First-principles data

formula & symmetry & case & functional & remark & calculated minimum direct band gap [eV] \\
\hline
monoclinic BaGeO5Zr & No. 15 & - & r²SCAN & - & 4.165 \\
monoclinic C2I4O2Pt2 & No. 15 & -2.25% biaxial strain in the (001) plane & LDA & - & 1.533 \\
tetragonal ordered W0.75Mo0.25O3 & No. 107 & at 9 GPa & evGW@r²SCAN & - & 1.494 \\
orthorhombic Al3As4B2Sb & No. 44 & - & revPBE0 & - & 1.629 \\
alpha-NbO2 & I41/a & at 6 GPa & HSE06 & - & 1.612 \\
tetragonal ordered TiGe0.5Si0.5O4 & No. 82 & - & HSE06 & - & 4.230 \\
monoclinic HfO5SeZr & No. 6 & - & optPBE-vdW & - & 1.061 \\
cubic GeMg2S4 & No. 227 & - & LDA & doubtful: the gap is so narrow that the bands may be crossed or inverted & 0.127 \\
tetragonal ordered AlP0.4As0.6 & No. 119 & at 1 GPa & GGA-PBEsol & - & 1.393 \\
monoclinic Ag2CuFrS2 & No. 12 & - & DD-RSH-CAM & - & 4.042 \\
trigonal Tl2Te (thallous telluride) & No. 164 & - & HSE06 & - & 0.890 \\
triclinic C4H8N2O2Se & No. 2 & +1% biaxial strain in the (010) plane & r²SCAN+D3(BJ)-ATM & - & 2.696 \\